[GGA-PBEsol] TiTaSi2 [R-3m]: D(E) averaged from about 0.4 eV below to about 0.4 eV above E_F = 0.562 states/eV per atom
[MACE-MPA-0 (machine-learned potential)] Ba2SnPbHf4O12 [No. 25]: E_f = -3.1 eV/atom
[GGA-PBE] ordered Sn0.4Ge0.6 [No. 12], (100) slab, slab thickness 18.7 Å, H-passivated: slab thickness between the outermost non-H nuclei = 17.61 Å, closest contact distance among atoms other than hydrogen = 2.475 Å
[HSE06@PBE] ordered Ge0.5Si0.5O2 [No. 5], (001) slab, 6.3-Å-thick slab: ionization energy = 9.4 eV
[GGA-PBEsol] InTaS2Se2 [No. 14], substitutional As on the S site, 12.5% As doping (remark: doubtful: the average over energy may be far from the value at the Fermi level itself, and can even change the other way): D(E) averaged from about 0.4 eV below to about 0.4 eV above E_F = 0.308 states/eV per atom
[PBE+D3(BJ)] gallium(III) fluoride [No. 167], neutral interstitial Cu atom, calculated in a cell of 32 atoms: theoretical energy of the lowest unoccupied state relative to the highest occupied state = 0.000 eV
[WC] ordered NbW0.5Mo0.5 [No. 65], (010) slab, 6.8-Å-thick slab (remark: doubtful: it includes the strain energy of another functional's geometry): surface energy γ = 2.9 J m-2
[GGA-PBEsol] Ge2Si [No. 15]: volume = 22 Å3/atom
[GGA-PBEsol] strontium dihydride [No. 225], (111) slab, 10.2-Å-thick slab: ionization energy = 4.1 eV
[PW91] WMoGeSi3 [No. 99]: D(E) averaged from about 0.2 eV below to about 0.2 eV above E_F = 0.110 states/eV per atom
[GGA-PBEsol] delta-Ni2Al3, (10-10) slab, 10.5-Å-thick slab: D(E) averaged from about 0.2 eV below to about 0.2 eV above E_F = 0.424 states/eV per atom
[r2SCAN0] Pb3SeTe2 [P-3m1], neutral Pb-on-Te antisite, 24-atom cell (remark: doubtful: differences from other cells or methods may come from unequal k-meshes, smearings or other settings): net spin magnetization integrated over the cell = 2 μ_B, largest atomic spin magnetic moment = 0.398 μ_B
[GGA-PBE] NiCu2Al4 [No. 160]: D(E) averaged from about 0.2 eV below to about 0.2 eV above E_F = 0.436 states/eV per atom
[PBE+D3(BJ)] PbCdSSe [No. 160], substitutional Bi on the Pb site, 1 of 7 replaced (remark: doubtful: it includes the strain energy of another functional's geometry): ΔE_sub = 0.9 eV
[GGA-PBE] alpha-LiAlO2 [R-3m], (11-20) surface, 4.2 Å film: ionization energy = 5.3 eV
[optB86b-vdW] BaFeCoAs2 [No. 119], (100) slab, 3.9-Å-thick slab (remark: doubtful: it includes the strain energy of another functional's geometry): surface energy γ = 1.3 J m-2
[GGA-PBEsol] NaAgCo2O4 [No. 12] (remark: without LO-TO splitting): highest phonon wavenumber at q = 0 (without LO–TO splitting) = 543 cm⁻¹
[GGA-PBEsol] Au3Bi [No. 59], (100) slab, 4.6-Å-thick slab: surface energy γ = 0.9 J m-2
[LAK] AlGa5Se6, sheet (remark: doubtful: it includes the strain energy of another functional's geometry): E_f = -0.7 eV/atom
[RPBE] Mo3B2 [No. 127]: D(E) averaged from about 0.4 eV below to about 0.4 eV above E_F = 0.527 states/eV per atom
[SevenNet-l3i5 (machine-learned potential)] Zr4CN [No. 65], (100) slab, 7.6-Å-thick slab: surface energy γ = 1.3 J m-2
[WC] CaCuP [P63/mmc], neutral Ca vacancy, 24-atom cell, from the pure elements (remark: doubtful: it includes the strain energy of another functional's geometry): ΔE_f = 4.1 eV
[LDA] B19 WIr, (100) slab, 8.9-Å-thick slab: D(E) averaged from about 0.2 eV below to about 0.2 eV above E_F = 0.797 states/eV per atom
[GGA-PBEsol] ordered K0.25Li0.75 [No. 225]: D(E) averaged from about 0.4 eV below to about 0.4 eV above E_F = 0.613 states/eV per atom, Drude plasma energy ħω_p averaged over directions = 4.970 eV, orientation-averaged ρλ product = 14.41 10⁻¹⁶ Ω m²